Computed values

| Compound | System | Method | Remark | Site-projected s spin magnetisation (PAW sphere) [electrons] | p-orbital spin population in the atom's PAW sphere [electrons] |
|---|---|---|---|---|---|
| amorphous InGaZnO4 | O atom (neighbours Ga at 1.84 Å (which has 4 O), Ga at 1.85 Å (3 O), Zn at 1.93 Å (4 O); 3.35 Å from the defect) at an O vacancy holding one H (charge 0; as H on metal; the missing O was bonded to 2 Ga and 1 Zn; nearest metals Zn at 1.8 Å, Ga at 1.9 Å, Ga at 1.9 Å, Zn at 3.2 Å and In at 3.3 Å) | LAK on r2SCAN geometries | a learned potential made the glass; it may ionize in a larger cell; this form is never the stable one in HSE06 | 0.008 | 0.070 |